Simulation summary

r2SCAN+rVV10 gives a film of cubic nickel disilicide (111) on trigonal tin diselenide (0001) a shortest distance across of 2.34 Å and an interface dipole of -0.55 eV.
r2SCAN+rVV10 gives a film of cubic Mo$_3$Ge(110) on orthorhombic RbO(001) a shortest distance across of 3.65 Å and an interface dipole of 2.62 eV.